| crystal | symmetry | case | method | remark | result |
|---|---|---|---|---|---|
| CoCu6Al7 | P2/m | +1.5% biaxial strain in the (001) plane | r2SCAN meta-GGA | doubtful | strain-induced change in total energy 2.365 meV per atom |
| CdHgSeTe | Pmm2 | +3% biaxial strain in the (010) plane | DFT (PBEsol) | - | strain-induced change in total energy 11.88 meV per atom; average in-plane normal stress (+ tensile, − compressive) 2.071 GPa |
| MgHg3S4 | R3m | +2.4% biaxial strain in the (0001) plane, other dimensions held | BLYP+D3(BJ) | - | strain-induced change in total energy 11.14 meV per atom; average in-plane normal stress (+ tensile, − compressive) 2.733 GPa |
| LuGaB2O6 | R-3 | +1.5% biaxial strain in the (0001) plane | SevenNet-0 (machine-learned potential) | - | strain-induced change in total energy 4.797 meV per atom; average in-plane normal stress (+ tensile, − compressive) 5.043 GPa |